With harmonic transition-state theory on optB88-vdW//rev-vdW-DF2, we obtain for the reaction CH2C(C)CH2* → CH2C(C)CH* + H* on Ru(0001) (remark: the same calculation in rev-vdW-DF2 missed its lab check on barriers) a log10 of the forward rate constant in s⁻¹ at 200 °C of 6.5, a log10 of the forward rate constant in s⁻¹ at 300 °C of 7.7, a log10 of the forward rate constant in s⁻¹ at 400 °C of 8.5 and a log10(k_rev/s⁻¹) at 300 °C, per site at unit coverages of 8.3. With PBE0-D3(BJ)//ωB97X-D3(BJ), we obtain for the product complex of the gas-phase ligand exchange MoBr4 + AlH3 → MoHBr3 + AlH2Br (triplet) (remark: not checked against measurements) an enthalpy relative to the separated reactants at 298 K of -159.5 kJ/mol. With r2SCAN+rVV10, we obtain for C2H6 on TiN(111) capped by 1 ML O in the N lattice sites of the next layer (coverage 1.08 per nm², intact) (remark: not checked against measurements; an idealized termination) an E_ads (negative for stable adsorption) of -0.21 eV. Calculations on an O atom (bonded to 2 In, 1 Ga and 1 Zn; 3.63 Å from the defect) at interstitial H (charge -1; as H on metal; nearest metals In at 1.8 Å, In at 2.8 Å, Ga at 3.0 Å, Zn at 3.2 Å and In at 3.3 Å) in low-density non-crystalline InGaZnO4 (mass density 5.24 g/cm³) with LAK on r2SCAN geometries (remark: such values missed their lab check; a learned potential made the glass; usually not the lowest form at this charge; includes a lasting rearrangement of the glass) yield a ¹⁷O quadrupolar coupling constant C_Q of -1.56 MHz. Calculations on an O atom (bonded to 3 In and 1 Ga at 1.83 to 2.49 Å) in In-Ga-Zn oxide (amorphous, 2:2:1 metal atomic ratio) (defect-free, quenched sample 8) with HSE06 on r2SCAN geometries (remark: such values missed their lab check; a learned potential made the glass; the sign means little, as η is near 1) yield a ¹⁷O quadrupolar coupling constant C_Q of -2.89 MHz. Calculations on an O atom (in Cl3H2HfO3Zr; bonded to H and Zr; accepting an H bond from O) of the adsorbed product of the step Zr-O-H* + HfCl4 → Zr-O-HfCl3* + HCl (earlier: ZrCl4 binds at O-H and loses Cl as HCl, then H2O replaces the grafted group's Cl with OH, releasing HCl (three times)) on OH-terminated α-cristobalite SiO2(101) bearing 4.9 single Si–OH groups per square nanometer (coverage 0.61 per nm²) with PBEsol ΔSCF on r2SCAN+rVV10 geometries (remark: its lab check passed, but had no case like this; the product may have lower forms) yield an O 1s core-electron binding energy (CEBE) from the adsorbate-free substrate's vacuum level on a scale anchored to one measured line of 538.10 eV and an O 1s core-level shift with respect to the substrate line of 0.15 eV. Calculations on Al on Si's site next to interstitial Cr in diamond cubic Si in Fd-3m (charge +1, spin 2, about Cs symmetry, nucleus: Si with 4 Si at 2.33 to 2.36 Å, 4.86 Å from the atom with the most spin, mean of 2 alike) with HSE06 (remark: the isotropic part lacks core polarization) yield a ²⁹Si a_iso of -5.08 MHz and a ²⁹Si anisotropic HFCC A_aniso (A∥ = A_iso + 2A_aniso) of -0.31 MHz. Calculations on SiHMe3 adsorbed on bare Ir(111) (coverage 0.98 per nm², intact) with r2SCAN+rVV10 (remark: at best metastable, as a reacted form is lower in r2SCAN+rVV10) yield a nearest nonbonded approach of adsorbate H to surface Ir of 2.45 Å and a largest Δr(C–H) upon adsorption of 0.011 Å. With PBEsol on HSE06 geometries, we obtain for interstitial P in zinc-blende InP in F-43m (charge 0, spin 1/2, about Cs symmetry, nucleus: In with 4 P at 2.52 to 2.57 Å, 4.12 Å from the atom with the most spin) (remark: the isotropic part lacks core polarization) an A_iso(¹¹⁵In) of -39.0 MHz and an axial hyperfine parameter b for indium-115 (with A∥ = a + 2b) of -1.63 MHz. With rev-vdW-DF2, we obtain for SiH3OH/Mo5Si3(110) (Si-terminated) a ΔZPE of adsorption of 0.01 eV, a net Bader charge of the adsorbate of -0.28 e, a ΔΦ_ads at an area of 1.01 nm² per adsorbate of 0.08 eV and a top harmonic vibrational frequency of the adsorbed species of 3659 cm^-1. Calculations on one HF molecule in carbon-bridged OSG (SiCOH) with bridging CH2:O = 1:3 (model Si32C16O48H32) (at one cell's lowest site, centred 2.44 Å from the nearest atom of the undisturbed glass, closest contact H to O 1.72 Å) with r2SCAN+rVV10 (remark: not checked against measurements; the glass is a bond-switching model) yield a solution energy E_sol (gas-phase reference, negative = bound) of -0.59 eV and a zero-point vibrational energy (ZPVE) correction to the solution energy of 0.07 eV. With r2SCAN+rVV10//rev-vdW-DF2, we obtain for the surface reaction MoO(CH3)F3(ads) + H(ads) → MoOF3(ads) + CH4(ads) on Mo(110) (remark: the same calculation in rev-vdW-DF2 missed its lab check; only an estimate, as no saddle converged) an activation barrier from reactants adsorbed at infinite separation of 1.34 eV.